HSE06 ΔSCF on r2SCAN+rVV10 geometries run on OH-terminated α-cristobalite SiO2(101) bearing 4.9 single Si–OH groups per square nanometer, C atom (in C4H11NSi; bonded to 2 H and N) of the adsorbed product of the step O-SiMe2(NMe2)* + H → O-SiMe2(NMeCH2)* + H2 (earlier: SiMe2(NMe2)2 binds at O-H and loses NMe2 as HNMe2), surface coverage 0.61 nm⁻² (remark: its lab check passed, but had no case like this; the product may have lower forms; about the mean of a spin-split line) finished: core-level C 1s binding energy (from the vacuum level of the adsorbate-free surface, calibrated to one measured line) = 290.61 eV
DFT-r2SCAN run on amorphous InGaZnO4 of low density (4.75 g/cm³), O atom (bonded to 1 Ga and 2 Zn; 3.80 Å from the defect) at interstitial H (charge +1; as a hydroxyl; nearest metals In at 2.5 Å, In at 2.5 Å, Zn at 2.6 Å, In at 2.7 Å and In at 2.7 Å) (remark: not checked against measurements; a learned potential made the glass; without the cell's charged background, about 0.2 eV higher per unit of positive charge; with the core hole its sign may differ) finished: initial-state O 1s binding-energy shift (relative to its element's mean in the defect-free film) = -0.02 eV, initial-state O 1s binding-energy shift (relative to the same atom without the defect) = 0.30 eV
r2SCAN on r2SCAN+rVV10 geometries run on bare (0001)-oriented ruthenium surface, C atom (in C14H16Ru; bonded to H, 2 C and Ru, and to Ru of the surface) of reacted Ru(EtCp)2 (split into C14H16Ru (on Ru) and 2 × H (on Ru)), surface coverage 0.99 nm⁻² (remark: other products may be lower) finished: Bader charge of C (ground state) = -0.28 e, Bader charge of C (with the core hole, counting its charge) = -1.23 e, adsorbate's gain of Bader electrons with the core hole (which overstates the charge transfer) = 0.69
LAK on r2SCAN geometries run on a-In–Ga–Zn–O with cation ratio In:Ga:Zn = 1:1:4, Zn atom (bonded to 4 O; 3.64 Å from the defect) at an O vacancy holding one H (charge -1; as H on metal; the missing O was bonded to 1 Ga and 3 Zn; nearest metals Ga at 1.7 Å, Zn at 2.0 Å, Zn at 2.5 Å, Zn at 2.6 Å and Zn at 3.3 Å) (remark: such values missed their lab check; a learned potential made the glass; it may ionize in a larger cell; metals trap two of the electrons, and in HSE06 such forms are almost never as stable as charge +1; includes a lasting rearrangement of the glass; the sign means little, as η is near 1) finished: quadrupole coupling C_Q of ⁶⁷Zn = 12.0 MHz
r2SCAN + a Boltzmann size-effect model run on CrB-type YSi, (110)-oriented single crystal, current direction [001], completely diffuse boundary scattering at the surfaces (remark: not checked against measurements; its bulk resistivity comes from a calculation that missed its lab check) finished: thin-film resistivity at 295 K (5 nm thick) = 15.4 μΩ cm, thin-film resistivity at 295 K (10 nm thick) = 13.5 μΩ cm, thin-film resistivity at 295 K (20 nm thick) = 12.5 μΩ cm
r2SCAN on r2SCAN+rVV10 geometries run on P2O5-SiO2 glass with an atomic ratio Si:P of 8:1 (model composition Si32P4O74), one Cl2 molecule (remark: not checked against measurements; the glass is a bond-switching model) finished: solution energy at the lowest site (from the free gas, negative if bound, median over 5 cells) = 0.00 eV
ωB97M-V/SMD//B3LYP-D4 run on the second intermediate in the aqueous cleavage of the Si-N bond of Si(OSiH3)2(NH2)-NHSiH3 (a cluster model of silicon oxynitride) by water (helped by H3PO4), 3 further explicit waters, etchant at 1 mol/L, associative path; at this point: adduct finished: Si-N Wiberg bond order (bond to the leaving group) = 0.45, intrinsic atomic orbital charge on the central Si = 1.85 e, intrinsic atomic orbital charge on the leaving N = -0.93 e
ωB97X-D3(BJ) run on gaseous FeI2, name: iron diiodide finished: Hirshfeld charge on the Fe atom = 0.39 e, Hirshfeld charge on each I atom = -0.19 e, Hirshfeld spin population on the Fe atom = 3.72, Hirshfeld spin population on each I atom = 0.14